First-principles data

Formula; Symmetry; Functional; Cell volume per atom [A^3/atom]
rhombohedral Bi3GdO6; R-3m; r2SCAN+rVV10; 15.9
hexagonal BeS; P6_3mc; r²SCAN; 14.4